Calculated properties

* a-InGaO (In:Ga = 1:2), O atom (bonded to 1 In and 2 Ga; 2.72 Å from the defect) at interstitial H (charge -1; as a hydroxyl; nearest metals Ga at 2.4 Å, Ga at 2.5 Å, Ga at 2.5 Å, In at 2.9 Å and Ga at 3.2 Å): r2SCAN (remark: such values missed their lab check; a learned potential made the glass; metals trap two of the electrons, and in HSE06 such forms are almost never as stable as charge +1) ¹⁷O quadrupolar coupling constant C_Q -6.17 MHz, η (EFG) 0.89
* monoclinic HfO$_{2}$, nearest-neighbor La$_\text{Hf}$–Si$_\text{Hf}$ pair, charge 0, spin 1/2, about C1 symmetry, nucleus: Hf with 7 O at 2.01 to 2.33 Å, 2.11 Å from the atom with the most spin: HSE06 (remark: a lower, rearranged state exists; the isotropic part lacks core polarization) hafnium-177 hyperfine interaction tensor eigenvalue closest to zero -10.5 MHz, ¹⁷⁷Hf A-tensor eigenvalue of intermediate magnitude -11.8 MHz, largest-magnitude principal value of the ¹⁷⁷Hf hyperfine tensor -12.6 MHz
* wurtzite GaN [P63mc], Ge on Ga's site next to Li on Ga's site, charge +1, spin 1, about C1 symmetry, nucleus: Li with 4 N at 1.92 to 2.33 Å, part of the defect, 2.33 Å from the atom with the most spin: HSE06 ⁷Li A-tensor eigenvalue with the smallest absolute value -0.34 MHz, intermediate-magnitude principal value of the ⁷Li hyperfine tensor -1.79 MHz, largest-magnitude principal value of the ⁷Li hyperfine tensor -5.78 MHz
* the reaction CH3C(O)O* → CH2C(O)O* + H* on Ir(100): r²SCAN+rVV10//rev-vdW-DF2 (remark: the same calculation in rev-vdW-DF2 missed its lab check) activation energy (E$_{a}$) relative to the adsorbed reactant state 0.79 eV